At the DFT-PBEsol level, Ge₃Sn₄C₃ (space group No. 160) shows a DOS within ~0.2 eV of EF of 0.315 states/eV per atom. According to DFT-PBEsol, Al₅NiPtBa (space group No. 44) has a DOS within ~0.2 eV of EF of 0.325 states/eV per atom. According to r2SCAN+SOC, Cu₂SrGeSb₂ (space group No. 164) ((0001) plane strained biaxially by +2%, remaining dimensions unchanged) has a DOS within ~0.2 eV of EF of 0.116 states/eV per atom, a strain energy per atom of 8.532 meV atom⁻¹ and a mean in-plane stress (negative in compression) of 2.814 GPa. At the DFT (r2SCAN) level, In₂Ga₂Co₃ (space group No. 166) ((101̄0) plane strained biaxially by +1.5%, remaining dimensions unchanged) shows a DOS within ~0.2 eV of EF of 0.876 states/eV per atom, a strain energy per atom of 6.149 meV atom⁻¹ and a mean in-plane stress (negative in compression) of 4.439 GPa. According to TM, Ni₃PtSi₂ (space group No. 187) (at 1.5 gigapascals) has a DOS within ~0.2 eV of EF of 0.548 states/eV per atom. According to DFT (r2SCAN), Ag₄Au₃ (space group No. 71) (uniaxial [100] strain of +2.25%, laterally clamped) has a DOS within ~0.2 eV of EF of 0.249 states/eV per atom, a strain energy per atom of 3.980 meV atom⁻¹ and a uniaxial stress (tension positive) of 3.228 GPa. According to DFT-PBEsol, Pt2Cu4Al (space group R3m) (on the lattice of Ni2Cu4Al) has a DOS within ~0.2 eV of EF of 0.333 states/eV per atom. According to TM, ScPd2Cd (space group Fm-3m) has a DOS within ~0.2 eV of EF of 0.583 states/eV per atom and a Fermi-surface average of vF of 6.210 10⁵ m/s.